{"compound": "La-substituted m-phase ZrO2 (P21/c) with a La cation fraction of 6.25% and a compensating O-vacancy fraction of 1.56%", "system": "clamped to the polar phase's (111) plane at +1% biaxial strain, in its own lowest orientation, one quasi-random Zr30La2O63 cell", "method": "r2SCAN+rVV10", "remark": "not checked against measurements", "mean static k value at fixed strain": 22.1, "static permittivity normal to the film at fixed strain, with its long axis at about 55° to the film's normal, its twofold axis at about 55° to the film's normal and the normal within its obtuse angle": 23.3, "⟨ε∞⟩": 5.02, "minimum principal value of the static relative permittivity tensor at fixed strain": 19.9, "intermediate principal static dielectric constant (strain-clamped)": 22.4, "highest principal static k value at fixed strain": 24.1}
{"compound": "substitutional N on the O site in amorphous In-Zn-O (In:Zn = 1:1)", "system": "at an O site originally bonded to Zn at 1.96 Å, In at 2.09 Å, In at 2.14 Å, Zn at 2.22 Å", "method": "r²SCAN", "remark": "a learned potential made the glass; not checked against measurements, and a related check on crystals missed; a single hole may be bound too weakly; one site in one model; includes a lasting rearrangement of the glass", "donor level (0/+) below Ec [eV]": 0.21, "donor level (0/+) above Ev [eV]": 0.78}
{"compound": "underdense amorphous InGaZnO4 of density 4.75 g/cm³", "system": "O atom (bonded to 1 In, 1 Ga and 1 Zn; 3.30 Å from the defect) at an O vacancy holding one H (charge -1; as H on metal; the missing O was bonded to 3 In; nearest metals In at 2.0 Å, In at 2.2 Å, In at 2.3 Å, Ga at 3.2 Å and Zn at 3.6 Å)", "method": "r²SCAN", "remark": "not checked against measurements; a learned potential made the glass; it may ionize in a larger cell; metals trap two of the electrons, and in HSE06 such forms are almost never as stable as charge +1; without the cell's charged background, about 0.2 eV higher per unit of positive charge; with the core hole its sign may differ", "ΔEB(O 1s, initial state) with respect to the pristine-film O average [eV]": 0.04, "initial-state O 1s core-level binding energy shift relative to the same atom in the defect-free structure [eV]": -0.04}
{"compound": "otherwise Cl-passivated Ge(001)-2×1 surface", "system": "reaction SiH2Cl2(g) → SiH2Cl* + Cl* (dissociative adsorption) at the two atoms of one dimer (bare Ge and bare Ge), 2.56 nm² cell", "method": "transition-state theory on HSE06-D3(BJ)//r2SCAN+rVV10 with a ωB97M-V cluster correction", "remark": "r2SCAN+rVV10 missed its lab check on barriers", "log10 of the reaction rate per free site in s⁻¹ from the gas at 1 Torr and 300 °C": 0.7, "log10 of the reaction rate per free site in s⁻¹ from the gas at 1 Torr and 400 °C": 0.7, "log10 of the reaction rate per free site in s⁻¹ from the gas at 1 Torr and 500 °C": 0.8, "log10(k/s⁻¹) from the adsorbed state at 300 °C": 5.1, "log10(k/s⁻¹) from the adsorbed state at 400 °C": 6.1, "log10(k/s⁻¹) from the adsorbed state at 500 °C": 6.9}
{"compound": "gas-phase reaction CH3NC(CH3)NCO → CH3NCCH2 + NHCO", "method": "PBE0-D3(BJ)//ωB97M-V", "remark": "the same calculation in ωB97M-V missed its lab check on main-group barriers", "single-step activation enthalpy at 298 K [kJ/mol]": 179.7}
{"compound": "zinc-blende Ge0.5Si0.5", "system": "point defect H_Ge", "method": "HSE06", "ZPL of the conduction-band-to-defect transition (initial charge state 0) [eV]": 0.70, "reorganization energy for electron capture by the q = 0 defect [eV]": 0.34, "mean phonon energy of the q → q − 1 electron-capture transition with q = 0 [meV]": 27, "Huang–Rhys factor (lower bound) for electron capture in the 0 charge state": 12.7, "classical barrier height Eb for radiationless electron capture at defect charge 0 [eV]": 0.09, "luminescence band maximum for radiative capture of an electron by the defect with charge 0 [eV]": 0.36}
{"compound": "α-cristobalite SiO2(101) with 2.4 OSiMe3 and 2.4 OH per nm²", "system": "etch step (*O)Si(CH3)3 + HF(g) → *OH + SiF(CH3)3(g) (HF breaking the last Si-O back bond), 1.63 nm² cell", "method": "r2SCAN+rVV10", "remark": "not checked against measurements", "E_ads before reaction (negative = bound) [eV]": -0.62, "reaction energy from the separated reactants to the separated products [eV]": -0.34, "E_rxn at the best site found, isolated reactants to isolated products [eV]": -0.44, "energy of the adsorbed products relative to the separated reactants, before desorption [eV]": -0.93, "desorption energy of the volatile product [eV]": 0.59}
{"compound": "amorphous In-Ga mixed oxide with a molar In-to-Ga ratio of 3:1", "system": "In atom (bonded to 6 O; 2.97 Å from the defect) at interstitial H (charge -1; as H on metal; nearest metals In at 1.8 Å, In at 2.0 Å, Ga at 2.8 Å, In at 3.0 Å and Ga at 3.1 Å)", "method": "r²SCAN", "remark": "such values missed their lab check, which had only other elements; a learned potential made the glass; usually not the lowest form at this charge", "C_Q (e²qQ/h) of ¹¹⁵In [MHz]": 202, "EFG asymmetry parameter η": 0.60}